Relaxed structures from a DFT study of Ga on Al's site near the interface of Al2O3 on cation-terminated In0.5Ga0.5As(001)

They can include metastable forms and reference structures, such as a clean host or a free molecule. Learned potentials proposed many of the starting structures, and made any amorphous part.

A periodic cell (Al57As48Ga29H2In28O98, charge -1, net moment 1 μB), relaxed in r2SCAN:
262
Lattice="11.849 0 0 0 11.7451 0 0.4268 0.5867 31.418" pbc="T T T"
In 6.452 5.652 0.007
Ga 9.017 3.088 0.165
Ga 2.669 3.282 0.306
In 0.085 6.003 0.352
In 6.081 11.723 0.499
Ga 2.896 9.022 0.726
Ga 8.921 9.25 0.764
As 4.375 4.712 1.549
As 7.617 1.711 1.685
As 10.204 4.619 1.719
As 7.525 7.428 1.74
As 10.533 10.772 1.74
As 1.664 1.605 1.817
As 1.575 7.433 1.919
As 4.351 10.51 1.982
In 5.908 3.195 3.088
Ga 9.034 0.261 3.207
In 11.839 3.1 3.165
Ga 3.115 6.038 3.248
In 11.818 9.096 3.243
Ga 8.859 6.059 3.257
In 5.966 8.895 3.27
Ga 3.003 0.257 3.382
As 1.678 4.542 4.619
As 7.623 10.462 4.606
As 4.443 1.718 4.71
As 10.286 1.716 4.745
As 7.519 4.563 4.684
As 10.287 7.52 4.674
As 1.64 10.46 4.748
As 4.353 7.522 4.773
In 6.033 0.171 6.12
In 0.092 6.05 6.095
Ga 8.937 9.007 6.131
In 11.892 0.211 6.188
Ga 3.025 3.136 6.157
Ga 8.91 3.154 6.184
In 5.987 6.054 6.199
Ga 2.997 9.014 6.213
As 1.664 1.682 7.63
As 7.575 1.657 7.635
As 4.372 4.587 7.641
As 10.323 4.619 7.596
As 1.632 7.522 7.628
As 7.581 7.565 7.626
As 4.404 10.487 7.612
As 10.288 10.461 7.619
Ga 3.034 0.203 9.08
Ga 8.945 0.19 9.096
In 5.984 3.131 9.115
In 11.897 3.141 9.099
Ga 3.011 6.061 9.085
Ga 8.974 6.094 9.064
In 5.967 9.014 9.112
In 11.874 8.989 9.099
As 7.62 4.632 10.524
As 1.643 10.475 10.515
As 4.391 1.654 10.567
As 10.315 1.651 10.559
As 1.638 4.628 10.563
As 4.381 7.502 10.55
As 10.311 7.513 10.594
As 7.576 10.478 10.567
Ga 3.013 3.143 11.991
Ga 8.975 3.172 12.003
In 6.039 6.084 12.028
Ga 2.976 8.973 11.962
Ga 8.92 8.986 12.031
In 11.912 11.916 12.035
In 6.029 0.236 12.062
In 11.924 6.072 12.106
As 4.436 4.575 13.431
As 4.364 10.429 13.363
As 1.639 1.704 13.453
As 7.619 1.768 13.497
As 10.28 10.443 13.473
As 10.338 4.569 13.555
As 7.589 7.544 13.56
As 1.646 7.594 13.556
Ga 3.029 11.911 14.782
Ga 3.106 6.064 14.865
In 5.938 9.083 14.941
Ga 8.986 11.994 14.901
In 5.943 3.132 15.024
Ga 8.974 6.037 15.029
In 11.92 3.088 15.075
In 11.75 8.954 15.057
As 1.591 10.572 16.249
As 4.505 1.368 16.337
As 1.905 4.515 16.333
As 7.417 10.762 16.305
As 4.445 7.487 16.405
As 10.391 1.49 16.537
As 7.623 4.511 16.518
As 10.29 7.423 16.643
Ga 8.721 9.134 17.491
Ga 3.135 2.815 17.648
Ga 2.832 8.918 17.554
In 6.423 6.441 17.796
In 0.395 5.871 17.939
Ga 8.9 2.811 17.98
In 0.518 0.395 18.074
O 1.42 7.793 18.171
In 6.107 0.387 18.312
O 7.355 8.173 18.423
O 1.644 2.115 18.62
O 7.862 1.528 18.945
O 4.367 3.342 18.965
H 9.685 3.718 18.972
O 3.047 9.981 18.993
O 8.725 10.186 19.146
O 3.515 6.089 19.522
O 4.35 0.745 19.621
Al 0.925 8.383 19.71
O 5.811 10.339 19.741
O 0.798 4.697 19.76
Al 4.656 4.85 19.79
O 6.173 5.812 19.824
Al 7.234 9.321 19.782
O 11.283 9.284 19.845
O 11.674 11.727 19.992
Al 1.201 3.012 20.075
Al 10.143 10.699 20.137
Al 4.077 10.803 20.106
Al 4.404 2.266 20.603
O 11.863 7.12 20.678
Al 8.036 1.525 20.759
O 11.501 2.551 20.801
O 6.304 2.234 20.934
O 2.275 8.345 20.873
Al 3.204 6.887 20.988
O 9.602 0.571 21.108
O 2.644 2.998 21.114
Al 0.551 5.583 21.233
O 7.236 8.248 21.239
O 4.815 4.071 21.4
Al 6.264 6.734 21.368
O 8.595 3.163 21.505
Al 10.902 8.464 21.468
Al 11.451 0.887 21.598
O 9.53 9.721 21.555
O 3.211 10.676 21.756
Al 10.334 3.351 21.913
Al 6.743 3.73 21.929
O 7.384 11.967 21.944
O 2.21 5.727 21.969
O 4.637 7.036 22.012
O 4.332 1.229 22.207
O 11.004 4.991 22.181
Al 2.157 9.324 22.347
O 1.26 0.993 22.367
Al 3.14 4.165 22.446
O 6.996 5.486 22.403
O 9.849 7.478 22.545
O 0.335 9.177 22.511
Al 6.014 1.119 22.627
Al 8.437 8.65 22.586
Al 9.001 11.516 22.809
Al 2.872 12.137 22.822
O 10.872 11.551 23.063
O 11.046 2.438 23.256
O 6.548 2.739 23.387
Al 10.351 6.069 23.466
O 2.854 8.174 23.55
O 1.65 3.844 23.621
O 4.229 4.889 23.687
Al 1.071 2.146 23.768
Al 3.87 6.696 23.811
O 8.509 10.039 23.78
Al 11.845 10.348 23.817
O 8.867 1.233 23.943
O 7.606 7.745 23.927
O 1.825 10.483 23.986
Al 7.417 6.022 24.062
O 2.79 1.41 24.324
O 9.05 5.216 24.268
O 6.223 0.471 24.401
O 11.794 6.427 24.442
Al 7.362 1.807 24.613
Al 1.241 5.19 24.743
Al 10.35 1.727 24.865
O 5.24 6.913 24.898
Al 2.4 9.112 24.978
O 12.117 1.504 25.214
Al 5.101 4.823 25.242
Al 8.157 8.99 25.182
O 11.072 9.626 25.229
O 6.882 4.873 25.286
O 2.693 6.018 25.266
Al 8.593 4.165 25.748
O 9.537 7.583 25.659
Al 11.458 7.845 25.7
O 6.388 9.576 25.661
Al 3.66 1.644 25.85
O 10.277 3.395 25.798
O 4.622 3.181 25.922
Al 6.01 11.295 25.91
O 7.847 2.541 26.101
O 1.299 8.386 26.121
O 3.715 9.029 26.062
O 9.787 0.528 26.249
Al 5.334 8.214 26.155
O 1.067 4.44 26.349
O 4.52 11.999 26.487
Al 10.4 10.578 26.721
Al 0.747 1.133 26.835
O 8.752 9.724 26.76
O 4.646 5.43 26.946
Al 2.747 5.222 26.99
O 2.357 1.703 27.087
Al 11.469 3.715 27.1
Al 9.54 6.622 27.133
O 11.298 6.688 27.131
O 6.901 7.443 27.093
O 12.153 11.242 27.067
Al 8.455 1.218 27.336
O 8.867 5.025 27.341
O 6.931 11.998 27.287
Al 2.717 8.293 27.453
Al 4.903 3.722 27.708
O 11.534 2.119 27.878
O 4.583 7.819 27.925
Al 7.96 8.642 27.913
O 2.16 6.615 27.967
Al 5.791 6.336 28.101
O 3.146 3.961 28.218
O 10.985 9.475 28.273
O 4.855 2.163 28.413
O 6.386 4.582 28.42
Al 0.522 6.233 28.424
Al 5.148 12.136 28.393
O 4.852 10.329 28.55
O 8.855 2.552 28.575
O 9.161 7.532 28.601
O 2.078 9.586 28.582
Al 0.52 10.505 28.639
O 11.801 4.578 28.694
O 9.253 11.899 28.747
Al 3.015 2.143 28.758
Al 8.082 4.132 28.76
Al 10.488 1.429 29.214
O 7.176 9.432 29.217
Al 5.419 8.802 29.325
O 3.409 12.198 29.276
Al 10.527 8.282 29.481
Al 3.333 10.475 29.571
Ga 7.784 11.154 29.578
O 6.073 7.062 29.724
O 11.777 11.851 29.691
O 11.856 7.14 29.805
O 1.665 2.322 29.941
O 6.324 12.234 29.863
Al 0.516 3.605 30.079
O 8.314 4.703 30.455
O 10.81 2.732 30.561
H 4.064 3.311 30.642
O 4.228 9.139 30.605
O 10.289 8.828 31.05
O 1.452 4.737 31.114
O 2.216 10.646 31.066
In 1.122 0.651 31.332
O 8.112 10.98 31.404

A periodic cell (Al57As48Ga29H2In28O98), relaxed in HSE06:
262
Lattice="11.849 0 0 0 11.7451 0 0.4268 0.5867 31.418" pbc="T T T"
In 6.431 5.653 0.013
Ga 9.012 3.079 0.158
Ga 2.655 3.264 0.301
In 0.085 5.985 0.344
In 6.087 11.706 0.494
Ga 2.907 9.019 0.715
Ga 8.916 9.234 0.747
As 4.377 4.69 1.558
As 7.614 1.698 1.69
As 10.21 4.608 1.722
As 7.524 7.415 1.747
As 10.531 10.75 1.745
As 1.652 1.593 1.82
As 1.575 7.426 1.908
As 4.362 10.502 1.988
In 5.915 3.185 3.093
Ga 9.036 0.253 3.209
In 11.842 3.098 3.169
Ga 3.117 6.037 3.245
In 11.826 9.083 3.244
Ga 8.869 6.053 3.261
In 5.974 8.891 3.274
Ga 3.009 0.256 3.382
As 1.67 4.551 4.63
As 7.618 10.463 4.621
As 4.446 1.723 4.721
As 7.518 4.563 4.69
As 10.295 7.523 4.687
As 10.289 1.718 4.75
As 4.358 7.526 4.776
As 1.638 10.463 4.751
In 6.036 0.182 6.129
In 0.096 6.062 6.111
Ga 8.943 9.016 6.142
In 11.897 0.22 6.183
Ga 3.026 3.15 6.164
Ga 8.914 3.162 6.189
In 5.991 6.062 6.194
Ga 3.005 9.026 6.213
As 1.658 1.693 7.639
As 4.378 4.61 7.65
As 10.321 4.632 7.615
As 1.636 7.544 7.643
As 7.577 7.571 7.636
As 4.407 10.504 7.629
As 10.298 10.483 7.631
As 7.574 1.67 7.652
Ga 3.035 0.227 9.092
Ga 8.954 0.211 9.107
In 5.984 3.154 9.114
In 11.903 3.161 9.104
Ga 3.022 6.09 9.096
Ga 8.968 6.109 9.081
In 5.978 9.033 9.114
In 11.887 9.022 9.102
As 1.637 10.511 10.547
As 4.388 1.695 10.579
As 10.325 1.679 10.582
As 1.634 4.662 10.567
As 7.596 4.654 10.554
As 4.397 7.535 10.576
As 10.322 7.545 10.59
As 7.582 10.497 10.579
In 6.031 0.27 12.04
Ga 3.01 3.195 11.996
Ga 8.972 3.197 12.014
Ga 2.987 9.012 11.976
Ga 8.94 9.009 12.031
In 6.029 6.112 12.072
In 11.925 6.113 12.096
In 11.922 11.966 12.073
As 4.377 10.482 13.372
As 1.633 1.792 13.488
As 7.607 1.786 13.501
As 4.397 4.628 13.485
As 10.295 10.463 13.498
As 10.341 4.617 13.553
As 1.646 7.623 13.562
As 7.627 7.562 13.58
Ga 3.057 12.003 14.763
Ga 3.045 6.1 14.936
In 5.976 9.122 14.9
Ga 8.979 12.018 14.898
In 5.953 3.181 15.009
In 11.921 3.202 15.104
Ga 8.996 6.047 15.066
In 11.793 8.988 15.065
As 1.577 10.702 16.222
As 4.49 1.467 16.346
As 7.445 10.749 16.318
As 4.493 7.547 16.382
As 10.354 1.584 16.5
As 7.613 4.541 16.533
As 1.758 4.691 16.492
As 10.364 7.43 16.674
Ga 2.892 9.048 17.396
Ga 8.747 9.103 17.517
Ga 3.076 2.911 17.659
In 6.405 6.447 17.818
In 0.412 0.514 18.025
Ga 8.854 2.826 18.006
O 1.514 7.997 18.137
In 6.086 0.4 18.281
In 0.47 6.192 18.275
O 7.369 8.16 18.414
O 1.631 2.126 18.616
O 7.83 1.509 18.94
O 4.342 3.344 18.973
H 9.629 3.717 19.019
O 2.823 10.022 19.067
O 8.753 10.159 19.137
O 3.44 6.055 19.532
O 4.355 0.719 19.603
Al 1.353 8.988 19.563
O 5.735 10.263 19.676
O 0.761 4.648 19.75
Al 4.613 4.845 19.815
O 6.113 5.827 19.818
Al 7.223 9.306 19.773
O 11.511 9.359 19.833
O 11.647 11.786 19.944
Al 1.184 2.982 20.092
Al 10.197 10.659 20.135
Al 4.045 10.804 20.125
O 11.789 6.977 20.453
Al 4.396 2.254 20.604
Al 8.022 1.498 20.761
O 11.481 2.534 20.811
O 6.291 2.22 20.928
O 2.279 8.329 20.916
Al 3.15 6.845 21.01
O 9.582 0.514 21.114
O 2.632 2.974 21.119
Al 0.503 5.545 21.225
O 7.231 8.227 21.219
Al 11.024 8.355 21.326
O 4.795 4.045 21.405
Al 6.244 6.724 21.377
O 9.619 9.559 21.43
O 8.586 3.123 21.508
Al 11.433 0.876 21.613
O 3.189 10.651 21.755
Al 10.319 3.318 21.933
Al 6.728 3.702 21.935
O 7.367 11.948 21.938
O 2.155 5.694 21.975
O 4.606 6.993 22.004
O 4.328 1.186 22.188
O 11.009 4.936 22.218
O 1.254 0.969 22.363
O 6.984 5.458 22.385
Al 2.163 9.284 22.404
Al 3.114 4.143 22.459
O 9.93 7.41 22.49
Al 8.53 8.578 22.515
O 0.354 9.072 22.502
Al 6.005 1.095 22.636
Al 8.993 11.524 22.816
Al 2.862 12.12 22.819
O 10.872 11.477 23.014
O 11.035 2.367 23.247
O 6.542 2.704 23.384
Al 10.36 6.042 23.483
O 1.649 3.805 23.635
O 2.872 8.141 23.577
O 4.218 4.866 23.686
O 8.557 9.987 23.69
Al 1.067 2.109 23.774
Al 3.876 6.667 23.826
Al 11.817 10.257 23.773
O 7.653 7.708 23.87
O 8.87 1.203 23.955
Al 7.423 5.993 24.046
O 1.804 10.423 23.972
O 2.788 1.37 24.323
O 9.047 5.181 24.258
O 6.23 12.188 24.396
O 11.803 6.39 24.459
Al 7.361 1.782 24.616
Al 1.249 5.161 24.752
Al 10.345 1.715 24.893
O 5.26 6.889 24.886
Al 2.395 9.079 24.997
Al 8.176 8.966 25.121
O 12.112 1.496 25.222
Al 5.099 4.804 25.243
O 11.079 9.587 25.221
O 6.881 4.846 25.266
O 2.702 5.987 25.27
O 9.545 7.545 25.637
O 6.402 9.551 25.627
Al 8.591 4.149 25.749
Al 11.464 7.811 25.703
O 10.281 3.385 25.799
Al 3.66 1.625 25.854
O 4.616 3.166 25.92
Al 6.016 11.269 25.911
O 7.859 2.52 26.091
Al 5.344 8.192 26.147
O 1.301 8.356 26.135
O 3.72 9.002 26.065
O 9.794 0.511 26.256
O 1.071 4.426 26.358
O 4.531 11.986 26.478
O 8.762 9.704 26.704
Al 10.412 10.554 26.705
Al 0.744 1.117 26.839
O 4.649 5.416 26.944
Al 2.749 5.205 26.995
O 2.356 1.684 27.084
Al 11.474 3.701 27.103
Al 9.535 6.607 27.123
O 11.291 6.672 27.138
O 6.893 7.43 27.082
O 12.155 11.225 27.06
Al 8.459 1.205 27.341
O 8.858 5.013 27.337
O 6.94 11.981 27.276
Al 2.724 8.273 27.465
Al 4.901 3.709 27.706
O 11.536 2.107 27.88
O 4.585 7.802 27.925
Al 7.959 8.64 27.869
O 2.16 6.596 27.973
Al 5.792 6.326 28.102
O 3.15 3.944 28.215
O 10.981 9.469 28.265
O 4.856 2.151 28.407
O 6.381 4.573 28.419
Al 0.52 6.216 28.424
Al 5.144 12.124 28.391
O 4.851 10.317 28.536
O 8.849 2.547 28.568
O 9.154 7.534 28.573
O 2.076 9.573 28.584
Al 0.517 10.492 28.633
O 11.804 4.562 28.694
Al 3.017 2.127 28.753
Al 8.075 4.123 28.762
O 9.245 11.899 28.755
Al 10.488 1.416 29.211
O 7.179 9.428 29.176
Al 5.425 8.794 29.311
O 3.415 12.184 29.259
Al 10.52 8.267 29.464
Al 3.337 10.465 29.561
Ga 7.776 11.141 29.571
O 6.077 7.055 29.724
O 11.781 11.839 29.687
O 11.847 7.123 29.804
O 1.671 2.306 29.945
O 6.318 12.217 29.865
Al 0.515 3.584 30.074
O 8.297 4.69 30.461
O 10.804 2.721 30.556
H 4.069 3.309 30.64
O 4.237 9.138 30.595
O 10.268 8.81 31.029
O 1.443 4.719 31.114
O 2.233 10.652 31.064
In 1.119 0.633 31.33
O 8.1 10.958 31.397

A periodic cell (Al57As48Ga29H2In28O98, charge -1, net moment 1 μB), relaxed in HSE06:
262
Lattice="11.849 0 0 0 11.7451 0 0.4268 0.5867 31.418" pbc="T T T"
In 6.424 5.666 0.011
Ga 9.006 3.094 0.157
Ga 2.654 3.277 0.297
In 0.079 5.996 0.345
In 6.084 11.714 0.502
Ga 2.892 9.028 0.708
Ga 8.91 9.247 0.746
As 4.376 4.696 1.552
As 7.613 1.706 1.687
As 10.205 4.615 1.72
As 7.518 7.423 1.74
As 10.529 10.758 1.741
As 1.654 1.603 1.815
As 1.571 7.432 1.906
As 4.354 10.501 1.982
In 5.91 3.188 3.091
Ga 9.032 0.255 3.207
In 11.835 3.096 3.166
Ga 3.113 6.036 3.24
In 11.817 9.087 3.241
Ga 8.859 6.056 3.256
In 5.963 8.889 3.272
Ga 3.002 0.254 3.378
As 1.67 4.542 4.615
As 7.615 10.458 4.607
As 4.443 1.715 4.709
As 10.288 1.711 4.745
As 7.514 4.561 4.683
As 10.289 7.519 4.675
As 1.633 10.457 4.743
As 4.354 7.516 4.771
In 6.03 0.17 6.118
In 0.091 6.05 6.093
Ga 8.935 9.007 6.134
In 11.892 0.207 6.185
Ga 3.021 3.136 6.156
Ga 8.909 3.152 6.183
In 5.985 6.05 6.198
Ga 2.995 9.011 6.209
As 1.657 1.678 7.629
As 7.569 1.655 7.633
As 4.374 4.587 7.641
As 10.326 4.619 7.593
As 1.626 7.52 7.627
As 7.574 7.561 7.625
As 4.405 10.485 7.608
As 10.291 10.463 7.62
Ga 3.033 0.199 9.079
Ga 8.943 0.192 9.098
In 5.981 3.129 9.112
In 11.897 3.144 9.095
Ga 3.009 6.061 9.088
Ga 8.973 6.092 9.064
In 5.966 9.014 9.109
In 11.873 8.989 9.096
As 7.613 4.628 10.521
As 4.382 7.507 10.55
As 1.638 10.473 10.516
As 4.394 1.651 10.564
As 10.319 1.658 10.557
As 1.634 4.625 10.564
As 10.314 7.516 10.59
As 7.569 10.479 10.566
Ga 3.011 3.137 11.993
Ga 8.974 3.175 12.006
In 6.036 6.085 12.022
Ga 2.974 8.973 11.969
Ga 8.918 8.988 12.029
In 11.915 11.925 12.03
In 6.025 0.236 12.062
In 11.924 6.078 12.102
As 4.441 4.572 13.422
As 4.363 10.436 13.369
As 1.639 1.698 13.462
As 7.612 1.768 13.495
As 10.285 10.454 13.462
As 10.339 4.58 13.551
As 7.578 7.547 13.552
As 1.639 7.594 13.559
Ga 3.028 11.906 14.807
Ga 3.108 6.054 14.862
In 5.93 9.081 14.938
Ga 8.981 11.992 14.899
In 5.945 3.139 15.022
Ga 8.973 6.053 15.025
In 11.925 3.104 15.064
In 11.753 8.978 15.052
As 4.521 1.376 16.345
As 1.909 4.507 16.334
As 1.589 10.569 16.281
As 7.402 10.763 16.302
As 4.446 7.479 16.395
As 10.386 1.516 16.52
As 7.621 4.522 16.513
As 10.291 7.447 16.621
Ga 8.709 9.125 17.474
Ga 2.833 8.892 17.576
Ga 3.135 2.811 17.663
In 6.415 6.44 17.799
In 0.364 5.837 17.944
Ga 8.884 2.815 17.985
In 0.485 0.426 18.057
O 1.414 7.778 18.184
In 6.116 0.379 18.314
O 7.349 8.168 18.418
O 1.644 2.109 18.631
O 7.853 1.522 18.949
O 4.362 3.34 18.981
H 9.669 3.718 18.985
O 3.156 9.949 18.984
O 8.749 10.159 19.132
O 3.52 6.084 19.537
O 4.378 0.743 19.627
Al 0.905 8.335 19.725
O 0.809 4.679 19.785
Al 4.654 4.844 19.807
O 6.169 5.806 19.82
Al 7.257 9.311 19.78
O 5.863 10.366 19.756
O 11.292 9.265 19.871
O 11.663 11.716 19.969
Al 1.213 2.999 20.094
Al 10.149 10.676 20.138
Al 4.117 10.801 20.114
Al 4.417 2.262 20.613
O 11.854 7.097 20.706
Al 8.042 1.519 20.764
O 11.508 2.532 20.811
O 6.314 2.234 20.945
O 2.269 8.339 20.869
Al 3.203 6.884 20.997
O 9.604 0.553 21.104
O 2.655 2.985 21.131
O 7.239 8.234 21.235
Al 0.554 5.563 21.251
O 4.822 4.063 21.411
Al 6.266 6.722 21.364
O 8.606 3.151 21.509
Al 10.903 8.453 21.486
Al 11.456 0.864 21.585
O 9.524 9.703 21.551
O 3.221 10.672 21.753
Al 10.343 3.334 21.921
Al 6.754 3.721 21.938
O 2.215 5.723 21.982
O 4.642 7.03 22.011
O 7.396 11.974 21.958
O 4.347 1.216 22.212
O 11.005 4.975 22.196
Al 2.16 9.324 22.34
O 1.262 0.982 22.366
O 7.004 5.479 22.401
Al 3.145 4.162 22.453
O 0.34 9.161 22.522
Al 6.027 1.12 22.636
O 9.846 7.468 22.555
Al 8.434 8.639 22.585
Al 9.01 11.509 22.807
Al 2.878 12.136 22.817
O 10.882 11.532 23.043
O 11.052 2.434 23.269
O 6.566 2.731 23.393
Al 10.352 6.061 23.473
O 2.862 8.169 23.539
O 1.654 3.838 23.625
O 4.232 4.892 23.689
Al 1.07 2.138 23.764
Al 3.874 6.693 23.805
O 8.513 10.028 23.772
Al 11.853 10.341 23.814
O 7.6 7.742 23.928
O 8.889 1.217 23.95
O 1.831 10.471 23.977
Al 7.421 6.018 24.06
O 2.791 1.404 24.321
O 9.048 5.217 24.277
O 6.239 0.469 24.409
O 11.793 6.42 24.448
Al 7.385 1.796 24.61
Al 1.245 5.188 24.741
Al 10.355 1.737 24.879
O 5.233 6.913 24.903
Al 2.401 9.099 24.965
O 12.119 1.508 25.218
Al 5.095 4.844 25.249
Al 8.157 8.99 25.178
O 11.08 9.631 25.231
O 6.878 4.878 25.284
O 2.696 6.013 25.264
O 9.537 7.589 25.655
Al 11.457 7.847 25.696
O 6.39 9.582 25.67
Al 3.658 1.657 25.849
O 10.279 3.405 25.806
Al 8.59 4.171 25.754
O 4.606 3.202 25.928
Al 6.017 11.305 25.923
O 7.859 2.542 26.092
O 1.3 8.383 26.111
O 3.711 9.028 26.054
Al 5.331 8.218 26.153
O 9.794 0.538 26.263
O 1.064 4.454 26.351
O 4.533 12.024 26.488
Al 10.405 10.584 26.717
Al 0.745 1.141 26.838
O 8.758 9.73 26.75
Al 2.744 5.231 26.988
O 4.641 5.444 26.954
O 2.355 1.71 27.084
Al 11.472 3.724 27.101
Al 9.534 6.633 27.129
O 11.291 6.703 27.134
O 6.898 7.451 27.093
O 12.151 11.252 27.07
Al 8.461 1.233 27.341
O 8.86 5.037 27.342
O 6.94 12.009 27.296
Al 2.712 8.303 27.445
Al 4.892 3.737 27.709
O 11.538 2.132 27.882
O 4.583 7.833 27.919
Al 7.957 8.653 27.901
O 2.156 6.626 27.962
Al 5.789 6.35 28.102
O 3.139 3.972 28.216
O 10.985 9.489 28.278
O 4.849 2.182 28.42
O 6.378 4.597 28.42
Al 0.519 6.24 28.417
Al 5.139 12.154 28.397
O 4.849 10.345 28.541
O 8.847 2.572 28.57
O 9.158 7.548 28.591
O 2.074 9.598 28.574
Al 0.517 10.517 28.639
O 11.803 4.586 28.691
Al 3.011 2.153 28.754
Al 8.072 4.147 28.762
O 9.244 11.924 28.76
Al 10.489 1.439 29.211
O 7.169 9.447 29.197
Al 5.415 8.817 29.31
O 3.408 12.208 29.262
Al 10.527 8.285 29.472
Al 3.331 10.487 29.557
Ga 7.768 11.169 29.565
O 6.065 7.075 29.726
O 11.776 11.862 29.692
O 11.854 7.14 29.803
O 1.664 2.326 29.944
O 6.31 12.242 29.873
Al 0.512 3.606 30.071
O 8.292 4.708 30.462
O 10.801 2.743 30.553
H 4.062 3.322 30.632
O 4.222 9.151 30.588
O 10.276 8.816 31.041
O 1.441 4.735 31.113
O 2.221 10.665 31.056
In 1.114 0.651 31.333
O 8.101 10.975 31.391
